First-principles data

crystal	case	theory	maximum attractive force on the departing SiH3 [eV/Å]	increase in SiH3 height at maximum force F_max [Å]	polar ejection angle θ of SiH3 at the moment of escape [deg]	lateral center-of-mass kinetic energy of SiH3 upon detachment from the surface [eV]	rovibrational kinetic energy of SiH3 as it clears the surface [eV]	kinetic energy of the substrate when the SiH3 group clears the surface [eV]
Si(110), with one H on each top Si atom, then modified (added H: 4.8 per nm²)	recoil ejection of SiH3 from the surface, kick along the outward normal to the group SiH3 as a whole, which has 1 Si-Si bond to the surface and whose Si lies 0.97 Å below the highest atom, 1.25 nm² cell at 0 K, one trajectory after a recoil of 4.104 eV	r2SCAN molecular dynamics	1.97	0.87	36	0.15	0.00	0.36